Calculations on the reaction I* + H* → HI(g) (recombinative desorption) at neighbouring atoms of two dimers in one row (Ge-I and Ge-H) on 2×1-reconstructed Si(001), otherwise H-terminated (lateral cell area of 2.36 nm²) with rev-vdW-DF2//r2SCAN+rVV10 (remark: r2SCAN+rVV10 missed its lab check on barriers; no saddle was found) yield an activation energy of 2.55 eV.
Calculations on an O atom (of a hydroxyl; neighbours Zn at 2.02 Å (which has 4 O), In at 2.13 Å (5 O), In at 2.38 Å (5 O); H at 0.970 Å; 0.97 Å from the defect) at interstitial H (charge +1; as a hydroxyl; nearest metals Zn at 2.5 Å, In at 2.5 Å, Zn at 2.7 Å, In at 2.8 Å and Ga at 3.5 Å) in a-In–Ga–Zn–O with cation ratio In:Ga:Zn = 3:1:2 with HSE06 on r2SCAN geometries (remark: such values missed their lab check; a learned potential made the glass; includes a lasting rearrangement of the glass) yield an oxygen-17 quadrupolar coupling C_Q of -5.99 MHz and an electric field gradient asymmetry parameter of 0.60.
With ωB97M-V/SMD//B3LYP-D4, we obtain for HF₂⁻-induced splitting of Sn(OH)₃-OSn(OH)₃ (SnO₂ model cluster) at its Sn–O bond under aqueous conditions (3 added explicit waters, c(etchant) = 1 mol/L, via initial addition of the new group to the metal) (remark: this method missed its lab check; includes the metal's uptake of water; the metal may hold too few waters; forms with a further bridge, which can be much lower, were left out) an electronic energy ΔE of the prereaction complex referenced to the free reactants of -130.4 kJ/mol, an electronic energy of the first saddle point (Sn–F bond making with H transfer) relative to the separated-reactant asymptote of -119.2 kJ/mol, an electronic energy of INT1 (scissile bond intact, new group other than water bound to the metal) relative to the isolated reactants of -181.1 kJ/mol, an electronic energy of the second transition state relative to the separated reactants (Sn-F forms and H transfer) of -141.3 kJ/mol, a relative electronic energy of intermediate 2 with the bond uncleaved and a new ligand other than water at the metal center (separated reactants = 0) of -221.4 kJ/mol and an electronic energy change from the separated reactants to transition state 3 (Sn-O bond dissociation) of -170.3 kJ/mol.
Calculations on Ru(chd)(CO) adsorbed on Al-terminated RuAl(100) (chd: 1,3-cyclohexadiene) with RPBE//rev-vdW-DF2 (remark: the same calculation in rev-vdW-DF2 missed its lab check) yield a formation energy relative to Ru(s), CH₄(g), H₂O(g) and H₂(g) of 7.98 eV.
With DD-RSH-CAM, we obtain for interstitial H in β-Si3N4 (P63/m) (remark: a lower state may be missing; this method missed its lab check) a most positive thermodynamically stable charge state of 1 e and a minimum stable charge state of -1 e.
With ωB97M-V/SMD//B3LYP-D4, we obtain for aqueous silicon–hydrogen bond oxidation in the SiH₂(SiH₃)–H cluster model of Si with HO₂⁻ as the oxidant (3 more waters included explicitly, 1 mol dm⁻³ etchant, oxidation proceeds stepwise) (remark: this method missed its lab check) a ΔG(separated reactants → reactant complex) at 25 °C of 25.6 kJ/mol, a Gibbs free energy of the first transition state (Si-O bond formation) relative to the separated reactants at 25 °C of 29.3 kJ/mol, a free energy of the adduct intermediate relative to the isolated reactants at 25 °C of 20.0 kJ/mol, a ΔG(TS2) vs. separated reactants (O–H formation, Si–H and O–O scission, H transfer, 25 °C) of 84.6 kJ/mol and a Gibbs free energy of the product complex relative to the separated reactants at 25 °C of -415.6 kJ/mol.
With LAK on r2SCAN geometries, we obtain for an O atom (bonded to 1 In, 1 Ga and 2 Zn; 3.28 Å from the defect) at an O vacancy holding one H (charge -1; as H on metal; the missing O was bonded to 2 In and 1 Zn; nearest metals Zn at 1.7 Å, In at 1.7 Å, In at 2.3 Å, Zn at 3.2 Å and In at 3.3 Å) in low-density amorphous InGaZnO₄ (5.53 g/cm³) (remark: such values missed their lab check; a learned potential made the glass; metals trap two of the electrons, and in HSE06 such forms are almost never as stable as charge +1) an oxygen-17 quadrupolar coupling C_Q of 2.09 MHz.
With ωB97X-D3(BJ), we obtain for the gas-phase reaction Hf(CH3)2Cp2 + Si(NH2)4 → Hf(NHSi(NH2)3)(CH3)Cp2 + CH4 (second reactant: a molecular model of an amino group; surface modeled: silicon nitride) an entropy of the singlet transition state relative to the separated reactants at 298 K and 1 bar of -204.6 J/(mol K) and a ZPE contribution to ΔH‡ relative to the separated reactants on the singlet surface of 1.5 kJ/mol.
With r2SCAN + Landauer transport, we obtain for Al at the symmetric Σ5 (210)[001] tilt GB in Mo (bcc) (on Mo sites, solute coverage 1.13 atoms/nm²) (remark: this method missed its lab check on pure metals' clean boundaries; may not be converged) a ΔγGB (specific resistance change from the clean GB) of 0.017 fΩ m², an ASR (area-specific resistance) of 0.963 fΩ m², an electron reflection coefficient R (mean) of 53.9 % and an area-normalized Landauer conductance of 0.5592 ×10¹⁵ S/m².
With LAK on r2SCAN geometries, we obtain for an O atom (bonded to 3 In; 3.94 Å from the defect) at interstitial H (charge -1; as H on metal; nearest metals In at 1.9 Å, In at 2.2 Å, In at 2.6 Å, In at 3.2 Å and In at 3.3 Å) in a-In–Ga–Zn–O with cation ratio In:Ga:Zn = 10:1:1 (remark: such values missed their lab check; a learned potential made the glass; usually not the lowest form at this charge) an oxygen-17 quadrupolar coupling C_Q of 4.49 MHz.
With transition-state theory on ωB97M-V//PBE0-D3(BJ) with Lindemann falloff, we obtain for the gas-phase reaction Al(CH3CH(CH2)CH3)I2 → Al(CH3)I2 + CH3CHCH2 (remark: this method missed its lab check on main-group rates) a log10(k/s⁻¹) at 300 °C and 100 Pa N₂ of -1.0.
With r2SCAN+rVV10, we obtain for polar orthorhombic (Pca21) HfO2 with Al on 6.25% of the cation sites and F on 3.12% of the anion sites (stress-free, one quasi-random Hf30Al2O62F2 cell, single domain, axis 1 the long one and 3 along the polarization as counted from fluorite) (remark: not checked against measurements) a piezoelectric coefficient e33 of -1.58 C/m², a piezoelectric coefficient e31 of -2.20 C/m², a piezoelectric coefficient e32 of -1.44 C/m², a piezoelectric coefficient e15 of -0.72 C/m² and a piezoelectric coefficient e24 of 0.66 C/m².